formula; symmetry; functional; result
monoclinic Y2CoPdO6; #14; r²SCAN+U; "electric field gradient (EFG) V_zz at yttrium nuclei -8.14 ×10²¹ V/m²; Y-site field-gradient asymmetry parameter 0.43; electric field gradient (EFG) V_zz at cobalt nuclei 9.35 ×10²¹ V/m²; Co-site field-gradient asymmetry parameter 0.64; unsigned quadrupole coupling constant (QCC) of Co 95.0 MHz; highest zero-field quadrupole resonance frequency of the Co nuclei 19.5 MHz"
tetragonal VPd5Au2; #139; r2SCAN; "electric field gradient (EFG) V_zz at vanadium nuclei 1.73 ×10²¹ V/m²; V-site field-gradient asymmetry parameter 0.11; unsigned quadrupole coupling constant (QCC) of V 2.18 MHz; highest zero-field quadrupole resonance frequency of the V nuclei 0.466 MHz"
tetragonal Ca2AuZn4Ge3; #115; r2SCAN; "electric field gradient (EFG) V_zz at calcium nuclei -1.06 ×10²¹ V/m²; Ca-site field-gradient asymmetry parameter 0.69; unsigned quadrupole coupling constant (QCC) of Ca 1.04 MHz; highest zero-field quadrupole resonance frequency of the Ca nuclei 0.212 MHz"
cubic TiNbCr4; #216; r2SCAN; "electric field gradient (EFG) V_zz at titanium nuclei 0.00 ×10²¹ V/m²; electric field gradient (EFG) V_zz at niobium nuclei 0.00 ×10²¹ V/m²; electric field gradient (EFG) V_zz at chromium nuclei -1.25 ×10²¹ V/m²; Cr-site field-gradient asymmetry parameter 0.00; unsigned quadrupole coupling constant (QCC) of Cr 4.52 MHz; highest zero-field quadrupole resonance frequency of the Cr nuclei 2.26 MHz"
monoclinic Li2ZnSnTe4; #7; r²SCAN+rVV10; "electric field gradient (EFG) V_zz at zinc nuclei -0.73 ×10²¹ V/m²; Zn-site field-gradient asymmetry parameter 0.58; unsigned quadrupole coupling constant (QCC) of Zn 2.16 MHz; highest zero-field quadrupole resonance frequency of the Zn nuclei 0.614 MHz; electric field gradient (EFG) V_zz at tin nuclei 0.99 ×10²¹ V/m²; Sn-site field-gradient asymmetry parameter 0.25"
MgCo3O(PO4)3; P-1; r²SCAN+U; "electric field gradient (EFG) V_zz at magnesium nuclei -2.10 ×10²¹ V/m²; Mg-site field-gradient asymmetry parameter 0.49; unsigned quadrupole coupling constant (QCC) of Mg 10.1 MHz; highest zero-field quadrupole resonance frequency of the Mg nuclei 2.91 MHz"
monoclinic PdAg2Au8; #12; r2SCAN; "electric field gradient (EFG) V_zz at silver nuclei -1.06 ×10²¹ V/m²; Ag-site field-gradient asymmetry parameter 0.43"
cubic FeNi7; #225; r2SCAN; electric field gradient (EFG) V_zz at iron nuclei 0.00 ×10²¹ V/m²